Task: estimate the HSE06 ΔSCF on r2SCAN geometries result for a Zn atom (neighbours O at 1.86, 1.93, 2.03 and 2.12 Å; nearest metal Ga at 2.77 Å) in low-density amorphous InGaZnO4 (5.24 g/cm³) (pristine, quenched model 3) (remark: not checked against measurements; a learned potential made the glass).
Answer: EB(Zn 2p) − ⟨EB(Zn 2p, defect-free film)⟩ -0.18 eV